Computed values

Within r²SCAN, Mn2Co3Si8 [P4/mmm, tetragonal] is found to have a shear modulus of 136 GPa and a Young's modulus of 338 GPa.

CdZnSeS [Pmn2_1, orthorhombic] was studied in r²SCAN, where its shear modulus equals 22 GPa and its Young's modulus equals 60 GPa.